Ti(PO4)F (C2/c), electrons as charge carriers by r²SCAN + spin-orbit coupling -> thermoelectric power at 900 K and a carrier density of 1e+18 cm⁻³ -825 uV/K, thermoelectric power at 900 K and a carrier density of 1e+19 cm⁻³ -627 uV/K, thermoelectric power at 900 K and a carrier density of 1e+20 cm⁻³ -429 uV/K, thermoelectric power at 900 K and a carrier density of 1e+21 cm⁻³ -234 uV/K
Na2Pd(SeO4)2 (P-1), electrons as charge carriers by HSE06 + spin-orbit coupling (remark: The electrons are so heavy that they may hop rather than move in bands, which the calculation assumes) -> thermoelectric power at 900 K and a carrier density of 1e+18 cm⁻³ -799 uV/K, thermoelectric power at 900 K and a carrier density of 1e+19 cm⁻³ -600 uV/K, thermoelectric power at 900 K and a carrier density of 1e+20 cm⁻³ -402 uV/K, thermoelectric power at 900 K and a carrier density of 1e+21 cm⁻³ -199 uV/K